Simulation summary

ωB97X-D3(BJ) predicts that the ligand redistribution GaF3(g) + TiCl4(g) → GaClF2(g) + TiCl3F(g) has a d(Ga–Cl) of the new bond in the first product of 2.09 Å, a MBO of the newly formed Ga–Cl bond in product 1 of 1.22, a Hirshfeld partial charge on the Ga atom of the first product of 0.72 e, a r_Ti–F (new bond in product 2) of 1.73 Å, a Mayer bond order (MBO) of the newly formed Ti–F bond in the second product of 1.03 and a net charge on Ti in the second product from Hirshfeld population analysis of 0.52 e.
HSE06 predicts that Li_Zn-N_O in indium gallium zinc oxide (InGaZnO4) (space group P2/m, No. 10) (Ga and Zn ordered in rows, charge -1, spin 1/2, on the O site with 2 Ga and 2 Zn at a mean 2.03 Å, about Cs symmetry, nucleus: Ga with 4 O at 1.88 to 2.09 Å and 1 N at 1.90 Å, 1.9 Å from the atom with the most spin, mean of 2 alike) (remark: the isotropic part lacks core polarization) has an A_iso(⁶⁹Ga) of -133 MHz and a dipolar hyperfine coupling T(⁶⁹Ga) (A∥ = A_iso + 2T) of 1.48 MHz.
LC-ωPBE-D3(BJ)/SMD//B3LYP-D4 predicts that the scission of the Si-N bond of Si(NHSiH3)2F-NHSiH3 (a Si3N4 model cluster) by NH2O⁻ in aqueous solution (3 further explicit waters, etchant at 1 mol/L, associative path) (remark: this method missed its lab check; in ωB97M-V/SMD it lies below a neighboring minimum, so is no barrier from that side) has a Gibbs energy ΔG of transition state 2 (transfer of hydrogen) relative to the infinitely separated reactants at 25 °C of 25.5 kJ mol⁻¹.
ωB97M-V//ωB97X-D3(BJ) gives gaseous InCl(OMe) (name: chloro(methoxo)indium) (remark: not checked against measurements) a vertical ionisation energy (VIE) of 8.72 eV, a first adiabatic ionization energy of 7.77 eV, a vertical electron affinity (VEA) of 2.36 eV, an adiabatic electron affinity (AEA) of 2.98 eV and an anion vertical electron detachment energy (VEDE) of 3.42 eV.
PBEsol predicts that rutile TiO2 with 3 Ge for Ti in 8 formula units (one quasi-random cell, stress-free, space group C2/m, the ideal rutile cell's axes a ≤ b, single domain at 0 K and fixed strain) (remark: the same calculation in r2SCAN+rVV10 missed its lab check; undoped rutile TiO2 comes out much too soft) has a smallest eigenvalue of the static dielectric tensor of 41.8, an intermediate principal static dielectric constant of 46.9 and a static relative permittivity ε_r (maximum principal value) of 77.2.
optB88-vdW//rev-vdW-DF2 gives H transfer from adsorbed Cp to the Al/Co-terminated CoAl(110) surface to form cyclo[CCHCHCHCH]* and H* (remark: not checked against measurements) a ΔE_rxn (species adsorbed separately) of 0.15 eV.
r²SCAN+rVV10 on rev-vdW-DF2 geometries predicts that an ordered monolayer of the alkyne C10H18 (Si-H* + R-C≡CH → Si-CH=CHR*, R = octyl) on H-passivated Si(111) surface with one H per top-layer Si (remark: not checked against measurements; a small difference, which magnifies errors) has a differential reaction energy per molecule from 3.13 to 3.91 molecules/nm² (negative = favorable) of -3.3 eV and a differential reaction energy per molecule from 3.91 to 5.21 molecules/nm² (negative = favorable) of -1.4 eV.
r²SCAN+rVV10 gives one H2 molecule in ZrO2 (amorphous) (at one cell's bottleneck, centred 1.32 Å from the nearest atom of the undisturbed glass, closest contact H to O 1.65 Å, at the transition state) (remark: a learned potential made the glass; bonds of the glass change; for the intact gas, which may also react with the glass; the gas reacts beyond the saddle; a lower path may be missing) an atoms-in-molecules (AIM) net molecular charge of -0.04 e, a bond length r of the molecule of 0.781 Å, a maximum atomic displacement of the glass of 1.34 Å and an energy cost of deforming the glass of 1.58 eV.
PBEsol + transition-state theory with r²SCAN vibrations gives LaSi2 (space group I41/amd) (0.2 at.% excess La) (remark: the same calculation in r2SCAN missed its lab check on diffusion in compounds; leaves out a mechanism that could be faster; a lower path may exist) an E_a of Si net-transport diffusivity (not tracer) at 300 °C, ⊥ c of 0.31 eV, a lg(D_⊥c/(cm²/s)) of Si, net-transport non-tracer diffusivity, T = 100 °C of -8.3, a lg(D_⊥c/(cm²/s)) of Si, net-transport non-tracer diffusivity, T = 300 °C of -6.9 and a lg(D_⊥c/(cm²/s)) of Si, net-transport non-tracer diffusivity, T = 400 °C of -6.5.
HSE06 (relaxed in HSE06) predicts that the Cl_O defect in a-In-Ga-Zn-O with a cation ratio of In:Ga:Zn = 2:1:2 (at an O site originally bonded to Zn at 2.01 Å, In at 2.08 Å, In at 2.19 Å, In at 2.24 Å, Fermi level at the conduction band minimum, against ½Cl2 and ½O2) (remark: a learned potential made the glass; not checked against measurements; one site in one model) has an E_f (q = +1) of 2.20 eV.
r²SCAN+rVV10 predicts that a (111)-oriented rock-salt MgO/BeO superlattice (3 and 1 cation planes in turn, stress-free, space group C2/m) (remark: not checked against measurements; the rock-salt cell is probably only metastable) has an effective coordination number (ECoN) of Be of 3.4, a maximum displacement d_max of Be from its ideal site of 1.07 Å and a maximum displacement d_max of O from its ideal site of 0.49 Å.
HSE06 predicts that Si substituting for Hf in a stack of amorphous HfO2 sandwiched between Ti3AlC(001) electrodes (3.2 Å from the electrode's outer plane at interface 1, in the amorphous HfO2, at a site bonded to 1 Al + 5 O, 7.2×10¹³ per cm²) (remark: one site in one model; another form of the defect shifts it differently; run without spin; only its sign was checked against measurements) has an electron Schottky barrier shift (positive if the effective work function rises) of -0.30 eV.
RPBE at r²SCAN's lattice gives a vacancy of O next to interstitial H in HfZrO4 (space group Pc) (polar orthorhombic phase, Hf and Zr in alternate (001) planes, charge -2, at a 3-fold site of O, C1 symmetry, local vibrational mode: the 2nd highest of 2) a harmonic vibrational wavenumber of 1186 cm⁻¹.
PBEsol on HSE06 geometries predicts that a vacancy of Ge in zinc-blende SiGe (space group F-43m) (an ordered alloy, charge -1, spin 1/2, about Cs symmetry, nucleus: Si with 4 Ge at 2.40 to 2.43 Å, 7.52 Å from the atom with the most spin) (remark: a lower, rearranged state exists; the state is in doubt; the ground state is unsure; the isotropic part lacks core polarization) has a ²⁹Si isotropic hf coupling (A_xx + A_yy + A_zz)/3 of -18.1 MHz and a ²⁹Si dipolar hyperfine coupling T (A∥ = a_iso + 2T) of -3.84 MHz.
LDA predicts that tetragonal (P42/nmc) HfO2 with V on 6.25% of the cation sites and N on 3.12% of the anion sites (stress-free, one quasi-random Hf30V2O62N2 cell) (remark: not checked against measurements) has a shortest lattice parameter of the pseudocubic cell of 5.002 Å, an intermediate axis length of the pseudocubic unit cell of 5.004 Å and a longest edge of the pseudocubic cell of 5.121 Å.
transition-state theory on r²SCAN+rVV10 predicts that the reaction Si-C + NH3 → Si-NH2 + H-C of one molecule with one Si-C bond in hydrogenated amorphous silicon carbide (a-SiC:H, 42 at.% H, Si40C44H60 cell) (at one 1.91 Å bond picked as typical, with the attacked Si bonded to 4 C, and the leaving C to 1 H and 3 Si at angles of 107°, 111° and 115° to the bond) (remark: not checked against measurements; the glass is a bond-switching model; may be several orders of magnitude too high; no tunnelling or back reaction) has a log10 of the reaction rate constant k in s⁻¹ at 25 °C, starting from the molecular precursor state beside the bond of -17.8 and a common logarithm of the rate per bond in s⁻¹ at sorption equilibrium with 1 bar of gas at 25 °C of -60.0.